According to DFT (PBE), orthorhombic Hf3ReS8 (Pmm2) has a DOS within ~0.4 eV of EF of 0.257 states/eV per atom.
At the DFT (PBE) level, rhombohedral Li4RuCo3O8 (R-3m) shows a DOS within ~0.4 eV of EF of 0.282 states/eV per atom, a spin polarization near EF of -59.58 % and a maximum local spin moment of 0.794 μB.
At the DFT (LDA) level, Pt8GeSi7 (Pm) (+2.4% biaxial strain in the (001) plane) shows a DOS within ~0.4 eV of EF of 0.290 states/eV per atom.
At the PBE+D3(BJ) level, hexagonal Mo3VS8 (P-6m2) (under biaxial strain of -3% in the (0001) plane) shows a DOS within ~0.4 eV of EF of 0.190 states/eV per atom, a spin polarization near EF of -12.15 %, a maximum local spin moment of 0.576 μB, an energy difference ΔE with respect to the unstrained lattice of 27.75 meV per atom and a mean in-plane stress σ∥ (positive = tensile) of -8.934 GPa.
At the r2SCAN+rVV10 level, monoclinic HfZrNb2S8 (C2/m) shows a DOS within ~0.4 eV of EF of 0.372 states/eV per atom.
According to DFT (PBE), RuNiAl2 (P4mm) (+1.5% uniaxial strain along [001], other dimensions held) has a DOS within ~0.4 eV of EF of 0.481 states/eV per atom, an energy difference ΔE with respect to the unstrained lattice of 2.595 meV per atom and a uniaxial stress (tension positive) of 4.397 GPa.
At the DFT (r2SCAN) level, Ti2Hf3Nb2C7 (Imm2) shows a DOS within ~0.4 eV of EF of 0.227 states/eV per atom.
According to DFT (PBE), Ta3Mo2CrN6 (C2/m) (-1.5% biaxial strain in the (001) plane) has a DOS within ~0.4 eV of EF of 0.374 states/eV per atom, an energy difference ΔE with respect to the unstrained lattice of 10.06 meV per atom and a mean in-plane stress σ∥ (positive = tensile) of -10.41 GPa.
According to WC, trigonal Zr4Al2CN (P-31m) has a DOS within ~0.4 eV of EF of 0.361 states/eV per atom.
According to rev-vdW-DF2, orthorhombic W5GeSi9 (Fmm2) (uniaxial strain ∥ [010]: -2.4%) (remark: doubtful: the average over energy may be far from the value at the Fermi level itself, and can even change the other way) has a DOS within ~0.4 eV of EF of 0.161 states/eV per atom.
At the LDA (VWN) level, cubic FeNi2O4 (Fd-3m) (-2.25% equibiaxial strain in (001), other strain components zero) (remark: doubtful) shows a DOS within ~0.4 eV of EF of 0.708 states/eV per atom.
At the DFT (PBE) level, MgCu2O3 (Pmmn) (-1.5% biaxial strain in the (001) plane) shows a DOS within ~0.4 eV of EF of 0.350 states/eV per atom.